Calculated properties

Calculations on a (110) film of MnCoAl₂ (about 8 Å thick, with gallium in place of the outermost aluminum) with GGA-PBEsol yield a net magnetic moment of 0.75 μB per atom.
With HSE06@PBE, we obtain for a sheet of ordered InSe₀.₅S₀.₅ (R3m) (number of layers: 2) a calculated band gap of 1.80 eV.
Calculations on Sc4InAl2N7 (Cm) with GGA-PBE yield a hole mass (harmonic mean over directions) of 0.517 m_e.
Calculations on a sheet of ordered Hf₀.₅Ti₀.₅S₂ (P2/m) (number of layers: 2) with DFT-LDA yield an ionization potential of 6.22 eV.
With r2SCAN+D3(BJ), we obtain for AsSbS₃ (C2/m) a lattice constant a of 13.94 Å, a lattice constant b of 3.652 Å and a lattice constant c of 9.402 Å.
Calculations on the (11-20) surface of ScCu2GaO4 (P-3m1) (7.7 Å film) with r²SCAN yield a mean distance to the nearest neighbour of 1.870 Å, a distance between the film's outermost nuclei of 6.273 Å and a shortest distance between two atoms of 1.815 Å.
When Si3N4 (phase not stated) is measured, the mean surface energy is 1.8 J/m² (powder, clean, not oxidised). With WC, we obtain for the β-Si₃N₄ (0001) surface (slab thickness = 5.9 Å) (remark: doubtful: it includes the strain energy of another functional's geometry) a surface energy of 2.89 J/m².
Calculations on SrSn₂As₂ (R3̄m) (with +1.6% equibiaxial strain applied parallel to (0001)) with GGA-PBE yield a calculated gap between filled and empty levels of 0.000 eV.
With HSE, we obtain for ordered AlAs₀.₅P₀.₅ (P4̄m2) a calculated band gap of 1.88 eV.
Calculations on the ordered PtGe₀.₅Si₀.₅ (100) surface (Pmn2₁) (slab thickness = 3.6 Å) with RPBE yield a work function of 4.78 eV.
With r²SCAN, we obtain for Hf(Ti) in TiNbGe₄ (C2) (sublattice concentration 1/5) (remark: doubtful: it includes the strain energy of another functional's geometry) a substitution energy of -0.09 eV.
With GGA-PBEsol, we obtain for neutral Va(Sb) (site 5 of 6) in InGa₃Al₂Sb₆ (P3m1) (36-atom supercell, referenced to the pure elements) (remark: doubtful) a formation energy of 2.91 eV.
With GGA-PBEsol, we obtain for the rock-salt ScN (001) surface (Fm3̄m) (slab thickness = 4.5 Å) a mean distance to the nearest neighbour of 2.118 Å, a distance between the film's outermost nuclei of 2.119 Å and a shortest distance between two atoms of 2.118 Å.
With DFT-LDA, we obtain for GaPb₂Sn₂ (P2/c) a density of states within about 0.2 eV of the Fermi level of 0.440 states/eV per atom.
With RPBE, we obtain for MgCo₆Si₅Ge (P6̄m2) a density of states within about 0.4 eV of the Fermi level of 0.478 states/eV per atom.
With PET-OMat-S (machine-learned potential), we obtain for In2Sc3AlN6 (Cm) an elastic Debye temperature of 649.3 K.
Calculations on Nb(Ta) in TaWS₃Se (P3m1) (sublattice concentration 1/4) with PBE+D3(BJ) yield a lattice constant a of 3.259 Å, a lattice constant c of 12.16 Å, a mean distance from the doped site to its 6 nearest neighbours of 2.460 Å and a change in volume per atom of -0.120 %.
Calculations on a neutral N vacancy (site 1 of 3) in AlB5N6 (P31m) (36-atom cell) with PBE+D3(BJ) yield a net spin moment of the cell of 0.999 μB and a largest spin moment on one atom of 0.278 μB.
Calculations on the Sc₃InAlN₅ (010) surface (Imm2) (slab thickness = 6.8 Å) with PET-OMat-S (machine-learned potential) yield a surface energy of 0.96 J/m².
With DFT-LDA, we obtain for the Mn₂CoNi (110) surface (P4/mmm) (slab thickness = 8.1 Å) a density of states within about 0.2 eV of the Fermi level of 1.229 states/eV per atom, a spin polarisation near the Fermi level of 38.34 % and a largest spin moment on one atom of 3.315 μB.
With PBE+D3(BJ), we obtain for a sheet of MnSnH₃ (Cmcm) (1L) a work function of 4.40 eV.
Calculations on Ga₅N₂As₃ (C2) with GGA-PBEsol yield a lattice constant a of 11.41 Å, a lattice constant b of 5.180 Å, a lattice constant c of 8.125 Å, a density of 5.782 g/cm³, a mean distance to the nearest neighbour of 2.117 Å and a β of the conventional cell of 134.0 °.
Calculations on a sheet of Mg₄H₂O₅ (P3̄m1) (number of layers: 2) with HSE06@PBE yield an electron affinity of 0.81 eV.
Calculations on the TiSiO₄ (100) surface (Cmmm) (slab thickness = 6.2 Å) with rigid-ion Morse (force field) yield a surface energy of 1.76 J/m².